With DFT-r2SCAN, we obtain for Hf3CN [R3m] a net magnetic moment of 0.00 μB/atom.